At the r2SCAN on r2SCAN+rVV10 geometries level, a C atom (bonded to 2 O) of intact adsorbed CO2 on Ru(0001), with a quarter layer of O in hcp hollows (2×2) (coverage 0.99 per nm²) shows a Q_Bader of C (ground state) of 2.22 e, a final-state Bader charge of C, including the core-hole charge of 0.91 e and an adsorbate Bader electron gain in the core-hole state (overstates charge transfer) of 0.80.
According to harmonic transition-state theory on r2SCAN+rVV10//rev-vdW-DF2, the transfer of one hydrogen atom from adsorbed CH2CCH2 to the Mo/N-terminated β-Mo2N(001) surface to leave adsorbed CH2CCH (remark: the same calculation in rev-vdW-DF2 missed its lab check on barriers) has a log10 of the forward rate coefficient in s⁻¹ at 200 °C of 8.3, a log10 of the forward rate coefficient in s⁻¹ at 300 °C of 9.2, a log10 of the forward rate coefficient in s⁻¹ at 400 °C of 9.8, a log10 of the reverse reaction rate per site in s⁻¹ at unit coverages and 300 °C of 7.9 and a log10 of the fraction of gas-phase collisions with the surface that lead to reaction at 300 °C of 0.0.
According to optB88-vdW//r2SCAN+rVV10, the reaction Hf(NMe2)4 → Hf(NMe2)3* + NMe2* (Hf(NMe2)4 = tetrakis(dimethylamido)hafnium) at a full inhibitor layer of 2,2,6,6-tetramethyl-3,5-heptanedione (enol) (bound by Hthd → C11H19O2* + ½ H2; 1.3 per nm²) on clean (111) facet of Cu (simulation cell cross-section 1.48 nm²) (remark: not checked against measurements; the inhibitors move aside, over an unknown barrier) has a reaction energy from the separated reactants to the adsorbed products of 0.41 eV.
According to CCSD(T)//ωB97X-D3(BJ), the gas-phase ion-pair formation e⁻ + SiMe2Cl → SiMe2⁺ + Cl⁻ + e⁻ (remark: not checked against measurements) has a thermochemical threshold E_th(0 K) of 8.05 eV.
According to r2SCAN on r2SCAN+rVV10 geometries, an N atom (in a molecule with no bond to the surface; bonded to 2 C and Hf; one of 3 alike) of intact adsorbed HfCp(NMe2)3 on a-SiO2 with CH3 bonded to surface Si at 4.1 groups/nm² (adsorbed at a surface density of 0.69 × 10¹⁴ per cm²) (remark: one small patch, and a learned potential made the glass) has a Q_Bader of N (ground state) of -1.29 e, a final-state Bader charge of N, including the core-hole charge of -1.20 e, an adsorbate Bader electron gain in the core-hole state (overstates charge transfer) of 0.05 and an initial-state N 1s CLS range over like atoms (max − min) of 0.08 eV.
According to hybrid DFT (HSE06), V_{O} in alpha-Al2O3 (#167) (charge +1, spin 1/2, about C2 symmetry, nucleus: O with 4 Al at 1.87 to 1.96 Å, 3.25 Å from the atom with the most spin, mean of 2 alike) has a l = 1 component of the spin population in the atom's PAW sphere of 0.020 electrons.
According to hybrid DFT (HSE06), an O vacancy with added 2 Cl near the interface of amorphous Al2O3 on amorphous InGaZnO4 (0.6 Å into the amorphous Al2O3 from interface 1) (remark: one site in one model) has a net spin moment, q = 0 of 0.00 μB.
At the r2SCAN+rVV10 level, a surface O atom (bonded to H and Hf, and to Ga of the adsorbate; accepting an H bond from O; 0.1 Å above the adsorbate-free surface's top heavy atom) beside intact adsorbed GaEt3 on hydroxylated monoclinic HfO2(-111), with 2.3 terminal OH and 2.3 bridging OH per nm² (coverage 0.76 per nm²) shows an interatomic distance between bonded O and H atoms of 0.97 Å, an interatomic distance between bonded O and Hf atoms of 2.13 Å, a distance from surface O to the bonded Ga atom of the adsorbate of 2.08 Å and a H···A hydrogen-bond length (accepted from O) of 1.95 Å.